Calculated properties

PET-OMat-S (machine-learned potential) run on GaAl2Bi3 (P3m1) finished: formation energy = 0.09 eV/atom
PET-MAD-S 1.6 (machine-learned potential) run on Ag5Au3 (P4/mmm) finished: formation energy = -0.02 eV/atom